Computed values

1. α-cristobalite SiO₂ (101) with silanol number α_OH = 4.9 nm⁻² (single silanols), Si atom (in F2Si; bonded to 2 F, and to O and Si of the surface) of reacted SiF2 (turned into F2HOSi (with OH from the slab, on Si)), adsorbed at a surface density of 0.61 × 10¹⁴ per cm²: PBEsol ΔSCF on r2SCAN+rVV10 geometries (remark: not checked against measurements; other products may be lower) Si 2p3/2 chemical shift referenced to the silicon atom bonded to 2 F in the free SiF₂ molecule -1.77 eV